First-principles data

Within DFT-r2SCAN, an As dangling bond (backed by one Al, one Ga and one In) with added SH near the interface of Al2O3 on As-terminated In0.5Ga0.5As(001) (site in In0.5Ga0.5As, distance to interface 2 = 0.8 Å, lower (001) face with As termination, next to Al2O3) (remark: one site in one model; the site was built around H, so may be tight; a lower structure may be missing; the passivant also bonds to other atoms; includes a wider rearrangement of the stack; a nearby site is lower; a lower state of another sort isn't counted; not checked against measurements) is found to have an E_b (positive = bound) vs. free SH radical, E_F = E_CBM of In0.5Ga0.5As of 2.03 eV.
Within DFT-r2SCAN, a Si dangling bond (backed by two Si and one O) with added SH near the interface of SiO2 on Si0.75Ge0.25(001) strained to Si (z = 0.8 Å into Si0.75Ge0.25, with z = 0 at interface 2) (remark: one site in one model; the site was built around H, so may be tight; a lower structure may be missing; not checked against measurements) is found to have an E_B vs. free SH radical, positive if bound, constant charge 0 of 1.57 eV, an E_b (positive = bound) vs. free SH radical, E_F = E_VBM of Si0.75Ge0.25 of 1.51 eV, a binding energy relative to an isolated SH radical (positive if bound), E_F at the middle of the Si0.75Ge0.25 gap of 1.57 eV and an E_b (positive = bound) vs. free SH radical, E_F = E_CBM of Si0.75Ge0.25 of 1.57 eV.
Within HISS, a C dangling bond (backed by three Si, a C adatom over a second-layer C) with added SH near the interface of SiO2 on the polar faces of 4H-SiC (0.4 Å into the amorphous SiO2 from interface 1, the Si face, (0001), of 4H-SiC against SiO2) (remark: one site in one model; the site was built around H, so may be tight; a lower structure may be missing; a nearby site is lower; a lower state of another sort isn't counted; its depth differs with its charge; not checked against measurements) is found to have an E_B vs. free SH radical, positive if bound, constant charge 0 of 2.36 eV and a binding energy (positive if bound) relative to a free SH radical (Fermi level at the CBM of 4H-SiC) of 2.36 eV.
Within DFT-HSE06, a Ga dangling bond (backed by three N) with added SH near the interface of Al2SiO5 on GaN(0001) (0.8 Å into the GaN from interface 1, the Ga face, (0001), of GaN against Al2SiO5) (remark: one site in one model; the site was built around H, so may be tight; a lower structure may be missing; the passivant also bonds to other atoms; a nearby site is lower; a lower state of another sort isn't counted; its depth differs with its charge; not checked against measurements) is found to have an E_B vs. free SH radical, positive if bound, constant charge 0 of 0.96 eV and an E_b (positive = bound) vs. free SH radical, E_F = E_CBM of GaN of 0.96 eV.